Simulation summary

tetragonal barium silver oxide (Ba2AgO4) (I4/mmm), (0 0 1) face, 12.9 Å slab / hybrid DFT (HSE06) (remark: doubtful: it includes the strain energy of another functional's geometry) / surface energy 0.44 J/m²
V4W5 (C2/m), (001) surface, 6.5 Å film / hybrid DFT (HSE06) (remark: doubtful: it includes the strain energy of another functional's geometry) / surface energy 3.93 J/m²
monoclinic CuSnSbSe3(0 1 0) surface (P2_1/m), 10.0 Å slab / hybrid DFT (HSE06) (remark: doubtful: it includes the strain energy of another functional's geometry) / surface energy 0.23 J/m²
HgSbTeI (Cm), (010) surface, 4.2 Å film / DFT (PBEsol) / surface energy 0.22 J/m²
Fr2TaCl6 (Fm-3m), (111) surface, 12.0 Å film / PET-MAD-S 1.6 (machine-learned potential) / surface energy 0.12 J/m²
orthorhombic scandium titanium germanide (ScTiGe4) (Amm2), (0 1 0) face, 3.7 Å slab / MACE-MPA-0 (machine-learned potential) / surface energy 1.25 J/m²
monoclinic CdZn3S2Se2(0 1 0) surface (Cm), 9.9 Å slab / r2SCAN+D4 / surface energy 0.54 J/m²
rhombohedral CuGePS(11-20) surface (R3m), 3.7 Å slab / hybrid DFT (HSE06) (remark: doubtful: it includes the strain energy of another functional's geometry) / surface energy 0.46 J/m²